- Rb2HfCl2I4 (space group C2/m): LAK (remark: doubtful: it includes the strain energy of another functional's geometry) E<sub>f</sub> -1.80 eV per atom
- Pt<sub>4</sub>Ge<sub>4</sub>Te<sub>3</sub>S (space group No. 146): PET-MAD-S 1.6 (machine-learned potential) E<sub>f</sub> -0.51 eV per atom
- ZrTeSeCl<sub>2</sub> (space group No. 8): rVV10 E<sub>f</sub> -1.33 eV per atom
- YSrF<sub>5</sub> (space group No. 2): PBEsol E<sub>f</sub> -3.90 eV per atom
- RbCsSbF<sub>5</sub> (space group No. 38): BEEF-vdW (remark: doubtful: it includes the strain energy of another functional's geometry) E<sub>f</sub> -2.76 eV per atom
- SnCa<sub>2</sub>S<sub>3</sub> (space group No. 164): PET-MAD-S 1.6 (machine-learned potential) E<sub>f</sub> -1.77 eV per atom
- Cu<sub>2</sub>Pt<sub>6</sub>CaSr<sub>3</sub> (space group No. 160): PBEsol E<sub>f</sub> -0.71 eV per atom
- Ba3Zr2PbO9 (space group P-3m1): HSE06 E<sub>f</sub> -2.85 eV per atom